Formula  Symmetry  Functional  Remark  K0 [GPa]
B2 MoW  Pm-3m  SevenNet-0 (machine-learned potential)  -  281
Al9NiPt5  R3  MACE-MPA-0 (machine-learned potential)  -  158
ordered Al0.25Ga0.75SbO4  C2, monoclinic  SevenNet-l3i5 (machine-learned potential)  -  179
Ir5Co  P-62m, hexagonal  DFT-PBEsol  not the ground state  349
Y6Al2O  Fm-3m, cubic  SevenNet-0 (machine-learned potential)  -  53
Cs4TeHI  I4mm, tetragonal  PET-OMat-S (machine-learned potential)  -  9
MnPt5  C2/m  DFT-PBEsol  not the ground state  254
MgFe2  P63/mmc, hexagonal  EAM (force field)  -  126